First-principles data

tetragonal Ba2HfReO6 [P4/mmm, No. 123] by r2SCAN -> density 8.74 g cm⁻³, cohesion energy 6.44 eV/atom